Simulation summary

[PBEsol] Sc3AsTe3(010) (P21/m), 9.9 Å thick: surface energy = 0.80 J/m²
[PBEsol] LaIrSbO6 (P312): magnetic moment = 0.11 μB per atom
[r2SCAN] stannite Cu2HgGeS4 (I-42m), point defect Pd(Hg), 1 out of 4 (remark: doubtful: the moment doesn't fit the electron count, so bands are partly filled on this k-mesh): net spin moment of the cell = 1.187 μB, largest spin moment on one atom = 0.428 μB
[r2SCAN] CoCu5Al4 (C2/m), (010) surface, 4.0 Å film: spin polarisation near the Fermi level = -11.07 %, largest spin moment on one atom = 1.764 μB
[PBEsol] SrPtNiGa2 (P4/nmm): density of states within about 0.4 eV of the Fermi level = 0.518 states/eV per atom
[r2SCAN+rVV10] Nb2O2F3 (C2/c), (001) surface, 8.1 Å film: work function = 3.76 eV
[HSE06+D3] CdI2-type silicon disulfide (P-3m1) (remark: doubtful: two programs disagree under rVV10): hole mass (harmonic mean over directions) = 0.455 m_e
[PET-OMAD-S (machine-learned potential)] ZrNi2Si2 (I4/mmm), point defect Hf(Zr), 1 out of 5: substitution energy = 0.31 eV